Computed values

Crystal; Symmetry; System; Functional; Transition-state energy for splitting CO by a learned potential, which relaxed the structures [eV]; Adsorption energy of whole CO by a learned potential, which relaxed the structures [eV]; Energy of CO's fragments side by side by a learned potential, which relaxed the structures [eV]
Mo1 Ni1 P1; P-62m, hexagonal; (11-21) slab; PET-MAD; -0.35; -2.31; -1.61
Ni3 P4 Ru3 Sc1; P-6m2, hexagonal; (10-11) slab; PET-MAD; -0.77; -2.32; -1.57